According to r²SCAN+rVV10, a neutral Se vacancy (site 3 of 3) in PdNb2Se6 (C2/m) (27-atom cell) has a mean outward shift of the defect site's first shell of neighbours of 0.154 Å and a largest shift of a host atom of 0.269 Å. At the DFT (r2SCAN) level, Rh₄PtAl₅ (P4/mmm) shows a density of states within about 0.4 eV of the Fermi level of 0.297 states/eV per atom. At the r²SCAN+rVV10 level, neutral antisite sodium on the barium sublattice (NaBa) in NaBaHgSb (F4̄3m) (32-atom cell, from the pure elements) (remark: doubtful: it includes the strain energy of another functional's geometry) shows a formation energy of 2.07 eV. At the DFT (r2SCAN) level, La3CoAl3Si2 (P-62m) shows a density of states within about 0.2 eV of the Fermi level of 0.365 states/eV per atom.